Simulation summary

r2SCAN run on Hf6N5 (C2/m) finished: shear modulus of elasticity = 136 GPa, Young's modulus E = 345 GPa, Poisson's ratio (μ) = 0.27, mass density = 13.7 g/cm³, bulk modulus = 250 GPa, A^U = 0.07
r2SCAN run on tetragonal BaHfN2 (I-42d) finished: shear modulus of elasticity = 32.4 GPa, Young's modulus E = 86.8 GPa, Poisson's ratio (μ) = 0.34, mass density = 7.46 g/cm³, bulk modulus = 82.2 GPa, A^U = 1.5
r2SCAN run on monoclinic Ba8IrAu2Zn (P2/m) finished: shear modulus of elasticity = 7.0 GPa, Young's modulus E = 18.6 GPa, Poisson's ratio (μ) = 0.33, mass density = 5.04 g/cm³, bulk modulus = 18.0 GPa, A^U = 0.83
r2SCAN run on tetragonal Sc3PtGa2 (P4/mmm) finished: shear modulus of elasticity = 45.2 GPa, Young's modulus E = 118 GPa, Poisson's ratio (μ) = 0.30, mass density = 7.08 g/cm³, bulk modulus = 99.6 GPa, A^U = 1.3
r2SCAN run on tetragonal Ca4Pd3Au (P4/mmm) finished: shear modulus of elasticity = 26.2 GPa, Young's modulus E = 68.6 GPa, Poisson's ratio (μ) = 0.31, mass density = 6.37 g/cm³, bulk modulus = 59.8 GPa, A^U = 0.00
r2SCAN run on rhombohedral GaSnO2 (R-3m) finished: shear modulus of elasticity = 61.9 GPa, Young's modulus E = 163 GPa, Poisson's ratio (μ) = 0.31, mass density = 6.90 g/cm³, bulk modulus = 146 GPa, A^U = 2.0
r2SCAN run on orthorhombic K2SnO2 (P2_12_12_1) finished: shear modulus of elasticity = 17.3 GPa, Young's modulus E = 42.2 GPa, Poisson's ratio (μ) = 0.22, mass density = 3.50 g/cm³, bulk modulus = 24.6 GPa, A^U = 0.25
r2SCAN run on Ba4SrBi3O12 (Im-3m) finished: shear modulus of elasticity = 59.8 GPa, Young's modulus E = 152 GPa, Poisson's ratio (μ) = 0.27, mass density = 7.27 g/cm³, bulk modulus = 111 GPa, A^U = 0.42